DFT results

When CO<sub>2</sub> in P4<sub>2</sub>/mnm (external pressure of 2 GPa) is calculated with HSE06+D3, the calculated direct band gap is 9.041 eV. When Ga<sub>3</sub>Se<sub>2</sub>S in P3m1 (external pressure of 8 GPa) is calculated with HSE06+D3, the volume is 20.3 Å^3/atom.